Task: estimate the r2SCAN+rVV10 result for polar o-HfO2 co-doped with cation-site Gd (12.5%) and anion-site F (6.25%) (fully relaxed, single Hf28Gd4O60F4 SQS).
Answer: effective coordination number of F 2.8 and mean bond length of F 2.220 Å